Simulation summary

According to r²SCAN+rVV10, amorphous C49Si35N16 (2.372 g/cc) (remark: a learned potential made the glass) has a tensile modulus of 183 GPa, an average CN of 3.38, a bond length (mean) of 1.770 Å, a formation energy per atom of 0.139 eV atom⁻¹ and a hydrostatic pressure P of -4.9 GPa. According to r²SCAN+rVV10, amorphous H46B35C14Si5 (1.789 g/cc) (remark: a learned potential made the glass) has a tensile modulus of 110 GPa, an average CN of 5.11, a bond length (mean) of 1.764 Å, a formation energy per atom of 0.0566 eV atom⁻¹ and a hydrostatic pressure P of 8.1 GPa. At the r²SCAN+rVV10 level, amorphous N40Si60 (2.467 g/cc) (remark: a learned potential made the glass) shows a tensile modulus of 159 GPa, an average CN of 3.52, a bond length (mean) of 1.966 Å, a formation energy per atom of -0.588 eV atom⁻¹ and a hydrostatic pressure P of -5.5 GPa. At the r²SCAN+rVV10 level, amorphous B78C13H9 at 2.095 g/cm³ (remark: a learned potential made the glass) shows a tensile modulus of 258 GPa, an average CN of 5.39, a bond length (mean) of 1.760 Å, a formation energy per atom of 0.201 eV atom⁻¹ and a hydrostatic pressure P of -4.2 GPa. According to r²SCAN+rVV10, amorphous Si52N27C11H10 at 2.604 g/cm³ (remark: a learned potential made the glass) has a tensile modulus of 181 GPa, a bond length (mean) of 1.938 Å, a formation energy per atom of -0.369 eV atom⁻¹ and a hydrostatic pressure P of -2.6 GPa. At the r²SCAN+rVV10 level, amorphous C66B34 at 2.006 g/cm³ (remark: a learned potential made the glass) shows a tensile modulus of 214 GPa, an average CN of 3.38, a bond length (mean) of 1.545 Å, a formation energy per atom of 0.467 eV atom⁻¹ and a hydrostatic pressure P of -2.3 GPa. At the r²SCAN+rVV10 level, amorphous C55Si30N15 at 2.835 g/cm³ (remark: a learned potential made the glass) shows a tensile modulus of 277 GPa, an average CN of 3.54, a bond length (mean) of 1.721 Å, a formation energy per atom of 0.0938 eV atom⁻¹ and a hydrostatic pressure P of -0.21 GPa. According to r²SCAN+rVV10, amorphous H50Si20C15N15 (2.166 g/cc) (remark: a learned potential made the glass) has a tensile modulus of 108 GPa, a bond length (mean) of 1.781 Å, a formation energy per atom of -0.311 eV atom⁻¹ and a hydrostatic pressure P of 9.0 GPa. According to r²SCAN+rVV10, amorphous C46N31Si23 at 3.236 g/cm³ (remark: a learned potential made the glass) has a tensile modulus of 369 GPa, an average CN of 3.45, a bond length (mean) of 1.621 Å, a formation energy per atom of -0.137 eV atom⁻¹ and a hydrostatic pressure P of 17 GPa. According to r²SCAN+rVV10, amorphous B5C90N5 (at.%, 3.233 g/cc) (remark: a learned potential made the glass) has a tensile modulus of 789 GPa, an average CN of 3.80, a bond length (mean) of 1.530 Å, a formation energy per atom of 0.519 eV atom⁻¹ and a hydrostatic pressure P of 13 GPa. According to r²SCAN+rVV10, amorphous B60C35H5 at 2.197 g/cm³ (remark: a learned potential made the glass) has a tensile modulus of 269 GPa, an average CN of 4.37, a bond length (mean) of 1.679 Å, a formation energy per atom of 0.309 eV atom⁻¹ and a hydrostatic pressure P of -5.1 GPa. At the r²SCAN+rVV10 level, amorphous B50N50 (2.370 g/cc) (remark: a learned potential made the glass) shows a tensile modulus of 224 GPa, an average CN of 3.08, a bond length (mean) of 1.464 Å, a formation energy per atom of -0.992 eV atom⁻¹ and a hydrostatic pressure P of 0.67 GPa.